Calculated properties

Mo₂SnB₂ in I-4m2 by DFT (r2SCAN) → calculated bandgap 0.00 eV
Sc₄Hf₈Ta₄C₁₅ in P2/c by DFT (r2SCAN) → B0 221 GPa
BiCuCl4 in P4122 by DFT (r2SCAN) → crystallographic density Dx 4.25 g cm⁻³, E_compound − E_competing phases 17 meV per atom, cohesive energy (E_coh) 2.83 eV/atom
IrPt₆CuSi₄ in P-43m by DFT (r2SCAN) → formation enthalpy -0.68 eV/atom